Calculated properties

| Formula | System | Theory | Remark | Binding energy of the Ir 4f7/2 photoemission line (zero at the Fermi level, calibrated using one measured line) [eV] | Ir 4f7/2 BE shift from the substrate signal [eV] |
|---|---|---|---|---|---|
| pristine iridium (111) substrate | surface Ir atom (bonded to 9 Ir, and to N of the adsorbate; 0.1 Å above the adsorbate-free surface's top heavy atom) beside intact adsorbed HNMe2, coverage 0.98 per nm² | RPBE ΔSCF on r2SCAN+rVV10 geometries | its lab check passed, but had no case like this | 60.68 | -0.13 |